{"compound": "Ga2ZnGeP4", "space_group": "I-4, #82", "method": "r2SCAN meta-GGA", "mean atomic volume [Å3/atom]": 20.1}
{"compound": "Mo3W3Cs2Se6", "space_group": "P-6, #174", "method": "r²SCAN+rVV10", "G-modulus [GPa]": 21, "E-modulus [GPa]": 52}
{"compound": "WSnCaO6", "space_group": "P312, #149", "method": "r2SCAN meta-GGA", "formation energy [eV per atom]": -2.40}
{"compound": "HfTe2O6", "space_group": "Pa-3, #205", "method": "r²SCAN+rVV10", "formation energy [eV per atom]": -1.99}
{"compound": "OF", "space_group": "C2, #5", "system": "(11-1) slab", "method": "r²SCAN+rVV10", "remark": "may be polar", "surface energy σ [J m-2]": 0.18}
{"compound": "Sn2Ti5Cu7Na14O28", "space_group": "C2/m, #12", "method": "r²SCAN+U", "remark": "without LO-TO splitting", "highest Γ-point phonon frequency [1/cm]": 659}
{"compound": "SnMg2Se4", "space_group": "Pnma, #62", "system": "temperature: 300", "method": "Boltzmann equation in r²SCAN+rVV10", "orientation-averaged phonon thermal conductivity at room temperature from r²SCAN Boltzmann transport calculations [W/(m·K)]": 2.23, "lowest principal lattice thermal conductivity at room temperature from the phonon Boltzmann equation with r2SCAN force constants [W/(m·K)]": 1.57, "anisotropy factor κ_lat(max)/κ_lat(min) at room temperature from the BTE with the r2SCAN meta-GGA": 1.81, "mode-averaged phonon linewidth normalized by frequency at room temperature in r2SCAN with van der Waals corrections [%]": 2.9, "wave-like tunneling fraction of the lattice thermal conductivity at room temperature from r2SCAN with van der Waals corrections [%]": 9.00}
{"compound": "GaSc2GeO2", "space_group": "P4/mmm, #123", "system": "(101) slab", "method": "DFT (PBEsol)", "electron work function [eV]": 3.99}
{"compound": "Al2O3", "space_group": "Cmc2_1, #36", "system": "temperature: 300", "method": "r2SCAN meta-GGA", "κph ∥ c (300 K, BTE, r2SCAN) [W/(m·K)]": 36.61, "experiment": "Al2O3 (sapphire, R-3c): thermal conductivity 35.1 W/(m K) (single crystal, along c, 300 K)"}
{"compound": "B7O3N5", "space_group": "R3m", "method": "r2SCAN meta-GGA", "bulk modulus [GPa]": 333}
{"compound": "NiTi(BO3)2", "space_group": "R-3", "method": "r²SCAN+U", "dω/dP of the highest-frequency Γ-point mode [cm⁻¹ per GPa]": 4.26, "Grüneisen constant of the highest-wavenumber vibration at the Brillouin zone centre": 0.61, "pressure coefficient of the highest-frequency Raman mode [cm⁻¹ per GPa]": 4.26, "min. mode Gruneisen parameter at Γ (wavenumbers over 50 cm⁻¹)": -0.21, "B (hydrostatic compression) [GPa]": 175, "ω_max(Γ) without LO-TO splitting [1/cm]": 1225}
{"compound": "Ca4CrIrV2O12", "space_group": "P-1", "method": "HSE06, on the structure from r²SCAN+U", "clamped-ion dielectric permittivity ε(∞)": 8.00}
{"compound": "Al2NaRbTe4", "space_group": "P4/mcc, #124", "method": "HSEsol", "calculated bandgap [eV]": 2.17}
{"compound": "SnGa2ZnN4", "space_group": "I-42m, #121", "method": "r2SCAN meta-GGA", "formation energy [eV per atom]": -0.35}
{"compound": "Nb3TeBr3Cl4", "space_group": "P3m1, #156", "method": "r²SCAN, static, by perturbation theory", "static SHG d_max (parallel polarizations) [pm/V]": 209.34, "static powder d_eff [pm/V]": 85.27}
{"compound": "Nb3Ta3Ce2S12", "space_group": "R32, #155", "system": "temperature: 300", "method": "Boltzmann equation in r²SCAN", "remark": "without scattering by spins", "orientation-averaged phonon thermal conductivity at room temperature from r²SCAN Boltzmann transport calculations [W/(m·K)]": 10.83, "minimum over directions of the r2SCAN lattice thermal conductivity (LTC) at room temperature [W/(m·K)]": 3.98, "κL,max/κL,min (r2SCAN, 300 K)": 3.6}
{"compound": "ZnAl2GeN4", "space_group": "I-4", "system": "(100) surface", "method": "r2SCAN meta-GGA", "surface energy σ [J m-2]": 3.15}
{"compound": "laurite (RuS2)", "system": "(210) slab", "method": "r2SCAN meta-GGA", "remark": "may be polar", "surface energy σ [J m-2]": 1.59}
{"compound": "Na3Li3ZnO4", "space_group": "P63mc", "method": "r2SCAN meta-GGA", "calculated bandgap [eV]": 3.32}
{"compound": "InBa2LiTe3", "space_group": "P3m1, #156", "method": "at 0 K, r²SCAN+rVV10", "maximum clamped Pockels coefficient r^S [pm/V]": 7.85, "largest n³r at constant strain [pm/V]": 121.0, "n³r^S/ε in the optimum orientation (ε ∥ applied field) [pm/V]": 10.50}
{"compound": "Sr2SiO4", "space_group": "C2/c, #15", "method": "r2SCAN meta-GGA", "formation energy [eV per atom]": -3.24, "experiment": "Sr2SiO4 (phase not stated): formation enthalpy -2305 kJ/mol"}
{"compound": "Ta2BaSe3S", "space_group": "Pbcm, #57", "system": "temperature: 300", "method": "Boltzmann equation in PET-MAD, on a structure that the potential relaxed and DFT didn't", "average κL at room temperature (MLIP, BTE) [W/(m·K)]": 3.66, "lattice thermal conductivity (LTC) along the highest-LTC direction, MLFF-based BTE, 300 K [W/(m·K)]": 5.11, "Boltzmann-transport lattice thermal conductivity κl along the poorest-conducting direction at room temperature from a machine-learned force field [W/(m·K)]": 2.15, "lattice thermal conductivity anisotropy ratio κ_max/κ_min at room temperature (BTE, machine-learned potential)": 2.37, "average lattice thermal conductivity without isotope scattering at room temperature from the Boltzmann transport equation with a machine-learned interatomic potential [W/(m·K)]": 3.72, "MLIP-predicted mean relative line width of the phonon modes at room temperature from the Peierls-Boltzmann equation [%]": 0.84}
{"compound": "Mo3W3Cs2Te3Se3", "space_group": "P-6, #174", "method": "vdW-DF-cx", "formation energy [eV per atom]": -0.52}
{"compound": "Rh3LaO6", "space_group": "Cmcm, #63", "method": "r2SCAN meta-GGA", "net magnetic moment μ [μB/atom]": 0.00}
{"compound": "CdGe2Te2Br2", "space_group": "P-3m1", "method": "HSE06 hybrid DFT", "calculated smallest valence-to-conduction band separation at the same k-point [eV]": 1.05}
{"compound": "Al4Si3O12", "space_group": "Pnma", "system": "(001) surface", "method": "r2SCAN meta-GGA", "remark": "may be polar", "surface energy σ [J m-2]": 1.62}
{"compound": "PtCuLa4Ba2O10", "space_group": "Cmmm, #65", "method": "r²SCAN+U", "G-modulus [GPa]": 53, "E-modulus [GPa]": 140}
{"compound": "Zr5N4", "space_group": "P-3m1, #164", "method": "r²SCAN+D4", "mean atomic volume [Å3/atom]": 13.4}
{"compound": "FeCoNi6", "space_group": "Fm-3m", "method": "r2SCAN meta-GGA", "formation energy [eV per atom]": -0.06}
{"compound": "Zr2N", "space_group": "P4_2/mnm, #136", "system": "(211) slab", "method": "DFT (PBEsol)", "surface energy σ [J m-2]": 2.28}
{"compound": "AcTe2S", "space_group": "Cmcm, #63", "system": "start: r²SCAN", "method": "G0W0 from r²SCAN", "G0W0 quasiparticle lifetime of electrons 2 eV above the Fermi level [fs]": 14.6, "single-shot GW inelastic MFP of excited electrons at 2 eV [nm]": 15.1, "single-shot GW inelastic MFP of excited electrons at 5 eV [nm]": 3.4}
{"compound": "Cs2Cd5SnSe8", "space_group": "C2/c", "method": "r²SCAN+rVV10", "mean atomic volume [Å3/atom]": 32.0}